First-principles data

low-density amorphous InGaZnO4 (5.53 g/cm³), O atom (bonded to 3 Ga at 1.88 to 1.90 Å), non-defective cell, melt-quench realization 6 by HSE06 on r2SCAN geometries (remark: such values missed their lab check; a learned potential made the glass) → oxygen-17 quadrupolar coupling C_Q 5.32 MHz